Calculated properties

crystal & symmetry & functional & net magnetic moment [μB/atom] \\
\hline
HgS8 & C2 & r2SCAN+rVV10 & 0.00 \\